First-principles data

* RuPd2NiSi4 in Pm, no. 6: LDA (remark: doubtful: it includes the strain energy of another functional's geometry) formation energy from the elements -0.62 eV per atom
* RuIrNi3Al5 in Cm, no. 8: SevenNet-0 (machine-learned potential) formation energy from the elements -0.64 eV per atom
* RbAgC2N2 in R-3m: PBEsol formation energy from the elements 0.05 eV per atom
* Fe2PtAgNi4 in P4/mmm, no. 123: LDA formation energy from the elements 0.05 eV per atom
* CsRhS2 in R3m, no. 160: PBEsol formation energy from the elements -0.80 eV per atom
* Zn3InAlS6 in R3, no. 146: PET-OMat-S (machine-learned potential) formation energy from the elements -0.81 eV per atom
* Hf6NiBi2 in P-62m, no. 189: r²SCAN+rVV10 formation energy from the elements -0.33 eV per atom
* Ti4MnCo in Cmmm, no. 65: r2SCAN formation energy from the elements -0.13 eV per atom
* FeCl2F6 in R-3, no. 148: LDA formation energy from the elements -1.59 eV per atom
* Ti4SnC2Se in P-6m2, no. 187: PBEsol formation energy from the elements -1.01 eV per atom
* TaW2Pb in Ama2, no. 40: SCAN (remark: doubtful: it includes the strain energy of another functional's geometry) formation energy from the elements 0.59 eV per atom
* BeAg2GeSe4 in Ama2, no. 40: MACE-MPA-0 (machine-learned potential) formation energy from the elements -0.26 eV per atom